clean molybdenum (110) surface, reaction Mo(CO)6 → Mo(CO)6* (between the inhibitors) at a full inhibitor layer of (dimethylamino)trimethylsilane (bound by SiMe3(NMe2) → SiC5H14N* + ½ H2; 2.0 per nm²), supercell area of 1.54 nm²
functional: rev-vdW-DF2//r²SCAN+rVV10
remark: not checked against measurements; its electronic state is in doubt; the inhibitors move aside, over an unknown barrier; the top may be a constrained point on the way into the layer
activation barrier from the adsorbed state: 0.84 eV

reaction Sc(Cp)* → Sc(cyclo[CCHCHCHCH])* + H* on Al/Sc-terminated Al3Sc(111)
functional: RPBE//rev-vdW-DF2
remark: this method puts whole depositions too far uphill
reaction energy with each species adsorbed separately: 0.51 eV

amorphous InGaZnO4 (cooled at 270 K/ps), In atom (with a share of the trapped electrons; neighbours O at 2.05, 2.13 and 2.18 Å; nearest metal In at 2.80 Å; 4.16 Å from the defect) at an O vacancy holding one H (charge -1; as H on metal; the missing O was bonded to 2 In and 2 Ga; nearest metals Ga at 1.8 Å, Ga at 2.3 Å, In at 2.5 Å, Zn at 3.4 Å and In at 3.5 Å)
functional: HSE06 on r²SCAN geometries
remark: such values missed their lab check, which had only other elements; a learned potential made the glass; the structure isn't a minimum in HSE06; it may ionize in a larger cell; metals trap two of the electrons, and in HSE06 such forms are almost never as stable as charge +1; includes a lasting rearrangement of the glass
quadrupole coupling constant C_Q of ¹¹⁵In: 316 MHz
electric field gradient asymmetry parameter: 0.71

CoCl2(10-14) surface, reaction CoBr* + Cl* + HBr(g) → CoBr2* + HCl(g) at a top Co atom (originally bonded to 5 Cl), cell area 1.49 nm²
functional: RPBE//r²SCAN+rVV10
remark: not checked against measurements
reaction energy ΔE for taking up the ligand: -0.09 eV

Si dangling bond back-bonded to two Si and one O near the Al2O3/Si(001) interface, top interface Al2O3/Si(001), no. 1, 0.6 Å on the Si side
functional: r²SCAN
remark: one site in one model; the same calculation in HSE06 failed its lab check
E(+1/0) − EV, with EV of Si: 0.33 eV
E(0/-1) − EV, with EV of Si: 0.66 eV

lithium and vanadium co-doped zinc blende AlN, 4.17 at.% Li and 4.17 at.% V on the cation sublattice, fully relaxed, single Al44Li2V2N48 SQS
functional: r²SCAN+rVV10
average Bader charge of Al: 2.49 e
average Bader charge of V: 1.98 e
average Bader charge of Li: 0.87 e
average Bader charge of N: -2.40 e

RuCp adsorbed on Ru/Si-terminated CsCl-type RuSi(110)
functional: RPBE//rev-vdW-DF2
remark: the same calculation in rev-vdW-DF2 missed its lab check
formation energy relative to Ru(s), CH4(g) and H2(g): 6.50 eV

α-quartz SiO2 in P3221, Zr on Si's site, charge 0, atom: Si with 4 O at 1.60 to 1.62 Å, 3.3 Å from the defect
functional: r²SCAN
net Bader charge on Si in the ground state: 3.22 e
change in Si Bader charge relative to the perfect crystal: -0.01 e